DFT results

According to PET-OMAD-S (machine-learned potential), CdPbBi2 (space group I-42d) (remark: without LO-TO splitting) has a highest phonon wavenumber at q = 0 (without LO–TO splitting) of 136 1/cm.
At the DFT (PBEsol) level, hafnium titanium niobium nitride (Hf2Ti3NbN6) (space group P-3m1, #164) shows a second-order elastic constant C33 of 476.4 GPa, a second-order elastic constant C44 of 214.5 GPa, a Poisson's ratio (Voigt–Reuss–Hill average) of 0.251, a longitudinal wave velocity of the polycrystalline aggregate of 7.542 km/s, a polycrystalline transverse sound velocity of 4.347 km/s and an elastic Debye temperature θD of 661.9 K.
According to HSE06 hybrid DFT, indium aluminum gallium selenide (In2AlGaSe4) (space group C2, #5) (at the lattice parameters of In2AlGaS4) has a calculated Eg^dir of 1.641 eV.
According to PET-MAD-S 1.6 (machine-learned potential), C54 titanium digermanide (space group Fddd, #70) (remark: without LO-TO splitting) has a highest phonon wavenumber at q = 0 (without LO–TO splitting) of 308 1/cm.
At the r2SCAN meta-GGA level, ordered Mg0.25Cd0.75O (space group P-43m, #215) shows a volume per atom of 15.0 Å³/atom.
According to SevenNet-0 (machine-learned potential), TlHHfF6 (space group P1, #1) has a volume per atom of 18.5 Å³/atom.
At the PET-OMAD-S (machine-learned potential) level, gold diantimonide (AuSb2) (space group Pnnm, #58) (at the lattice parameters of PdSb2) shows a softest optical mode frequency at q = 0 (negative if unstable) of 26.55 1/cm.
According to PBEsol+SOC, cobalt zinc gallium germanide (Co6ZnGaGe4) (space group P6/mmm, #191) has an electronic density of states near the Fermi level (within about 0.4 eV) of 0.884 states/eV per atom, a maximum local spin moment of 0.443 μB and a highest atom-resolved orbital moment mL in absolute value of 0.034 μB.